Calculated properties

Ba1 Ga4 Sr2 [Immm] / DFT-r2SCAN / average volume per atom 30.3 A^3/atom
Fe2CrSe4 [Cm] / DFT-r2SCAN / average Bader charge of Fe 1.02 e / average Bader charge of Cr 1.23 e / average Bader charge of Se -0.82 e
Ag3 Cu1 O2 [R-3m] / DFT-r2SCAN / elastic stiffness C11 99.6 GPa / elastic stiffness C12 99.6 GPa / elastic stiffness C13 77.2 GPa / elastic stiffness C33 82.4 GPa / elastic stiffness C44 5.8 GPa / elastic stiffness C14 -1.4 GPa
Al1 C2 Hf1 Ta2 [P6_3/mmc] / DFT-r2SCAN / ε_2^inter(3 eV) 17 / ε_2^inter(5 eV) 9.7
Ga1 La2 Si1 [Amm2] / DFT-r2SCAN / slope of ln(magnetic moment) vs. ln(volume) 0.58 / bulk modulus −V(∂P/∂V) 59.5 GPa
Cu2 Hg1 S3 Sn1 Te1 [Cm] / HSE06 + spin-orbit coupling / largest eigenvalue of the hole effective mass tensor 3.1 mₑ / m_dh* 0.72 mₑ / N_V (300 K) 1.5e+19 cm⁻³
Ca1 Cu1 Si2 [P2_1/m] / DFT-r2SCAN / R at λ = 450 nm 48 % / R at λ = 550 nm 46 % / R at λ = 633 nm 45 % / R at λ = 650 nm 45 %
Ag2 Cs1 P2 Rb3 [Pm] / r2SCAN+rVV10 / electron DOS effective mass 0.45 mₑ / electron effective density of states (Nc) at 300 K 7.6e+18 cm⁻³ / energy offset of the second conduction band from the first 0.43 eV / effective hole mass 2.8 mₑ / m_dh* 2.5 mₑ / N_V (300 K) 9.9e+19 cm⁻³
Ca1 O6 Rh1 Sr2 [Fm-3m] / DFT-r2SCAN / modulus of the oxygen nuclear quadrupole coupling e²Qq/h 3.66 MHz / highest O NQR frequency 1.10 MHz
La4Ru2Ag3 [C2/c] / DFT-r2SCAN / Fermi-level DOS projected onto La 5d orbitals (per eV per La atom) 0.99 / Fermi-level DOS projected onto La 4f orbitals (per eV per La atom) 0.090 / Fermi-level DOS projected onto Ru 4d orbitals (per eV per Ru atom) 0.44 / Fermi-level DOS projected onto Ag 4d orbitals (per eV per Ag atom) 0.046
Cl3 Ga1 Tl2 [Immm] / r2SCAN+rVV10 / E_hull 132 meV atom⁻¹ / atomisation energy per atom 2.96 eV/atom / ρ 5.33 g/cm^3 / formation energy per atom including spin-orbit coupling -0.954 eV/atom
Co2 In1 O6 Sn1 [R3] / r2SCAN+U / shear modulus 78.7 GPa / Young's modulus E 206 GPa / ν 0.31 / ρ 6.80 g/cm^3 / bulk modulus −V(∂P/∂V) 177 GPa / universal elastic anisotropy (A_U) 0.13
Br8 Cs3 Li1 Mg2 [P-3m1] / DFT-r2SCAN / bandgap (r2SCAN, SOC not included) 5.06 eV
Bi1 Sb5 [Cc] / r2SCAN+rVV10 / Sb 5p orbital occupancy per atom 3.2 / centre of gravity of the occupied Sb 5p states with respect to the Fermi energy -3.36 eV
Al1 Hf2 Ta1 [P4/mmm] / DFT-r2SCAN / ε_2^inter(3 eV) 16 / ε_2^inter(5 eV) 8.6
Au1 C2 Sb1 Sc4 [P-6m2] / DFT-r2SCAN / centre of gravity of the occupied Sb 5s states with respect to the Fermi energy -9.67 eV / Sb 5p orbital occupancy per atom 3.6 / centre of gravity of the occupied Sb 5p states with respect to the Fermi energy -3.16 eV
Pd6 Pt1 Rh1 [P4/mmm] / DFT-r2SCAN / Rh 4d orbital occupancy per atom 8.1 / centre of gravity of the occupied Rh 4d states with respect to the Fermi energy -2.45 eV / Pd 4d orbital occupancy per atom 9.2 / centre of gravity of the occupied Pd 4d states with respect to the Fermi energy -2.77 eV / Pt 5d orbital occupancy per atom 9.0 / centre of gravity of the occupied Pt 5d states with respect to the Fermi energy -2.83 eV
La2 Ru2 Sn1 [C2/c] / DFT-r2SCAN / elastic stiffness C11 127 GPa / elastic stiffness C12 69.7 GPa / elastic stiffness C13 78.3 GPa / elastic stiffness C22 107 GPa / elastic stiffness C23 72.9 GPa / elastic stiffness C33 135 GPa
RhIrB [P21/m] / DFT-r2SCAN / plasma frequency 6.04 eV / root-mean-square Fermi velocity 5.41 ×10⁵ m/s / ρ·λ 7.70 ×10⁻¹⁶ Ω m² / minimum unscreened plasma frequency 4.73 eV / ω_p,max 7.43 eV / resistivity–mean free path product along the best axis 5.41 ×10⁻¹⁶ Ω m²
CuCo2O4 (copper cobaltite) [Cm] / r2SCAN+U / nearest-neighbour Co–O distance 1.90 Å / nearest-neighbour Cu–O distance 1.90 Å
Co2 O8 P2 Sr1 [P-1] / r2SCAN+U shifted to the HSE06 gap / n_∞ 1.72 / ion-clamped dielectric constant 2.96 / index of refraction n for 589 nm light 1.74 / Δn (long-wavelength limit) 0.033 / birefringence at 589 nm 0.036 / Abbe number V_d 57
Cu2 Pd9 Pt1 [P4/mmm] / DFT-r2SCAN / slope of ln(magnetic moment) vs. ln(volume) 7.05 / bulk modulus −V(∂P/∂V) 186 GPa
Co1 O6 Pb2 Te1 [R-3] / r2SCAN+U / size of the spin moment per cobalt atom with spin-orbit interaction included 2.63 μB
Al1 Fe4 Sc1 [F-43m] / DFT-r2SCAN / elastic stiffness C11 153 GPa / elastic stiffness C12 76.7 GPa / elastic stiffness C44 83.6 GPa